Calculated properties

Formula  Space group  Theory  Result
C13H13N  P21  r2SCAN meta-GGA  r2SCAN gap without the coupling 3.35 eV
CsRbAgCl4  Cmcm  r2SCAN+rVV10  interband ε2 (0.5 eV) 14; interband ε2 (0.75 eV) 5.1; interband ε2 (1 eV) 0.85; interband ε2 (1.25 eV) 0.39; interband ε2 (1.5 eV) 0.56; interband ε2 (2 eV) 0.71